Calculated properties

bare anatase TiO2(101), surface Ti atom (bonded to 5 O, and to O of the adsorbate; 0.7 Å below the adsorbate-free surface's top heavy atom) beside intact adsorbed SiMe3(OMe), coverage 0.86 per nm² by r2SCAN+rVV10 -> length of the shortest titanium–oxygen bond 1.83 Å, distance from Ti to its farthest bonded O neighbor 2.07 Å, interatomic distance of the Ti-O bond (substrate to adsorbate) 2.27 Å